Computed values

compound  case  method  remark  result
missing O atom with N added, near the boundary of amorphous SiO<sub>2</sub> on amorphous InGaZnO<sub>4</sub>  6.4 angstroms inside the InGaZnO<sub>4</sub> (amorphous) from interface 1  HSE06  one site in one model; a nearby site is lower; a lower state of another sort isn't counted; a lower structure may be missing; not checked against measurements  energy gain on capture of a free N atom (positive if bound) without change of the charge state +2 3.20 eV; energy gain on capture of a free N atom (positive if bound), Fermi level at the a-InGaZnO<sub>4</sub> conduction band minimum 4.76 eV
an O vacancy with added N near the interface of amorphous Al2O3 on amorphous InGaZnO4  2.0 Å into the amorphous Al2O3 from interface 2  HISS  one site in one model; its depth differs with its charge; not checked against measurements  energy gain on capture of a free N atom (positive if bound) without change of the charge state +1 4.48 eV